Calculated properties

3-atom Rh cluster on the β-Si₃N₄(101̄0) surface terminated by 4.5 NH₂ and 4.5 NH per nm², lowest in energy among the heaped or upright isomers by r2SCAN+rVV10 (remark: the program warned about an electronic state) → closest Rh···Rh contact within the cluster 2.38 Å, shortest bond length to surface N 2.15 Å, cluster net charge from Bader analysis -0.22 e, Hirshfeld-partitioned net spin moment on the supported cluster 2.9 μB, adhesion energy of the cluster to the support, without cluster relaxation energy (positive = attractive) 3.10 eV
a 3-atom Rh cluster on fluorinated α-Al2O3(0001), with 15.3 bridging F per nm², lowest heaped or upright form by r2SCAN+rVV10 → closest Rh···Rh contact within the cluster 2.33 Å, shortest bond length to surface F 2.60 Å, cluster net charge from Bader analysis 0.04 e, Hirshfeld-partitioned net spin moment on the supported cluster 2.9 μB, adhesion energy of the cluster to the support, without cluster relaxation energy (positive = attractive) 0.50 eV
Rh_3 on Si(111) terminated with 1 ML CH₃, counted as one CH₃ per top Si atom, lowest in energy among the heaped or upright isomers by r2SCAN+rVV10 (remark: may include a change of the surface itself) → closest Rh···Rh contact within the cluster 2.29 Å, shortest bond length to surface H 1.96 Å, cluster net charge from Bader analysis -0.02 e, Hirshfeld-partitioned net spin moment on the supported cluster 2.9 μB, adhesion energy of the cluster to the support, without cluster relaxation energy (positive = attractive) 2.03 eV
Rh cluster with 6 atoms on Ag(111), lowest-energy structure lying parallel to the surface by r2SCAN+rVV10 → closest Rh···Rh contact within the cluster 2.39 Å, shortest bond length to surface Ag 2.64 Å, cluster net charge from Bader analysis -0.37 e, Hirshfeld-partitioned net spin moment on the supported cluster 4.8 μB, adhesion energy of the cluster to the support, without cluster relaxation energy (positive = attractive) 9.84 eV
supported Rh_2 cluster on bare α-MoO₃(010), lowest in energy among the heaped or upright isomers by r2SCAN+rVV10 (remark: an atom lies within the surface) → closest Rh···Rh contact within the cluster 2.64 Å, shortest bond length to surface O 1.97 Å, cluster net charge from Bader analysis 1.47 e, Hirshfeld-partitioned net spin moment on the supported cluster 1.7 μB, adhesion energy of the cluster to the support, without cluster relaxation energy (positive = attractive) 5.18 eV
Rh_6/ML-MoSe₂ (ML = monolayer), lowest in energy among the heaped or upright isomers by r2SCAN+rVV10 → closest Rh···Rh contact within the cluster 2.42 Å, shortest bond length to surface Se 2.32 Å, cluster net charge from Bader analysis 0.08 e, Hirshfeld-partitioned net spin moment on the supported cluster 3.9 μB, adhesion energy of the cluster to the support, without cluster relaxation energy (positive = attractive) 6.75 eV
a 2-atom Rh cluster on bare GaN(10-10), lowest flat-lying form by r2SCAN+rVV10 → closest Rh···Rh contact within the cluster 2.46 Å, shortest bond length to surface N 1.99 Å, cluster net charge from Bader analysis 0.07 e, Hirshfeld-partitioned net spin moment on the supported cluster 0.0 μB, adhesion energy of the cluster to the support, without cluster relaxation energy (positive = attractive) 5.45 eV
Rh_4/ML-WS₂ (ML = monolayer), lowest-energy structure lying parallel to the surface by r2SCAN+rVV10 → closest Rh···Rh contact within the cluster 2.84 Å, shortest bond length to surface S 2.12 Å, cluster net charge from Bader analysis 0.56 e, Hirshfeld-partitioned net spin moment on the supported cluster 3.0 μB, adhesion energy of the cluster to the support, without cluster relaxation energy (positive = attractive) 7.00 eV
Rh cluster with 2 atoms on Ru(0001), lowest-energy structure lying parallel to the surface by r2SCAN+rVV10 → closest Rh···Rh contact within the cluster 2.60 Å, shortest bond length to surface Ru 2.42 Å, cluster net charge from Bader analysis -0.33 e, Hirshfeld-partitioned net spin moment on the supported cluster 0.0 μB, adhesion energy of the cluster to the support, without cluster relaxation energy (positive = attractive) 8.09 eV
Rh_5 cluster on bare TaN(100) with a distorted cubic structure of the substrate, lowest in energy among the heaped or upright isomers by DFT (PBEsol) (remark: a soft, vacancy-free slab, unlike the real crystal) → closest Rh···Rh contact within the cluster 2.55 Å, shortest bond length to surface N 1.97 Å, cluster net charge from Bader analysis -1.42 e, Hirshfeld-partitioned net spin moment on the supported cluster 0.0 μB, adhesion energy of the cluster to the support, without cluster relaxation energy (positive = attractive) 13.07 eV
2-atom Rh cluster on bare C54-TiSi2(001), putative ground state, reactive adsorption included by r2SCAN+rVV10 (remark: it reacts with the surface, and a lower structure may well be missing; the thin slab distorts; the surface is metastable, as it has a lower form) → closest Rh···Rh contact within the cluster 3.23 Å, shortest bond length to surface Si 2.25 Å, cluster net charge from Bader analysis -2.50 e, Hirshfeld-partitioned net spin moment on the supported cluster 0.0 μB, adhesion energy of the cluster to the support, without cluster relaxation energy (positive = attractive) 11.69 eV
adsorbed rhodium cluster of 6 atoms on clean TiC(100), lowest in energy among the heaped or upright isomers by r2SCAN+rVV10 → closest Rh···Rh contact within the cluster 2.50 Å, shortest bond length to surface C 1.91 Å, cluster net charge from Bader analysis -0.85 e, Hirshfeld-partitioned net spin moment on the supported cluster 4.7 μB, adhesion energy of the cluster to the support, without cluster relaxation energy (positive = attractive) 14.31 eV
Rh_3 cluster on a 1T-PtSe₂ monolayer, lowest in energy among the heaped or upright isomers by r2SCAN+rVV10 → closest Rh···Rh contact within the cluster 2.40 Å, shortest bond length to surface Se 2.36 Å, cluster net charge from Bader analysis 0.28 e, Hirshfeld-partitioned net spin moment on the supported cluster 2.6 μB, adhesion energy of the cluster to the support, without cluster relaxation energy (positive = attractive) 5.13 eV
a 3-atom Rh cluster on bare β-Mo2N(001), lowest flat-lying form by DFT (PBEsol) → closest Rh···Rh contact within the cluster 2.63 Å, shortest bond length to surface N 1.90 Å, cluster net charge from Bader analysis -1.25 e, Hirshfeld-partitioned net spin moment on the supported cluster 0.0 μB, adhesion energy of the cluster to the support, without cluster relaxation energy (positive = attractive) 12.31 eV